When Fe_i-In_Si in diamond cubic silicon (charge 0, spin 3/2, about C2v symmetry, nucleus: In with 4 Si at 2.51 to 2.62 Å and 1 Fe at 2.74 Å, part of the defect, 2.74 Å from the atom with the most spin) is calculated with PBEsol on HSE06 geometries, the net spin within the atom's Voronoi cell is 0.080 electrons.